compound & space group & case & functional & result \\
\hline
ScTi$_2$InC & P4/mmm, #123 & - & PBEsol & DOS within ~0.4 eV of E$_F$ 0.666 states/eV per atom \\
Pd$_2$Ag$_2$Al (110) surface & I4/mmm, #139 & 8.2 Å slab & r2SCAN & surface energy per unit area 1.30 J/m2 \\
Fe$_3$Co$_2$Ni$_7$ (001) surface & C2, #5 & 12.1 Å slab & PBEsol & DOS within ~0.2 eV of E$_F$ 0.892 states/eV per atom; max. atomic spin moment m$_s$ 2.823 μ_B \\
Ba$_4$Ru$_4$As$_3$PF$_4$ & I4mm, #107 & - & PET-MAD-S 1.6 (machine-learned potential) & mean atomic volume 20.4 Å³ per atom \\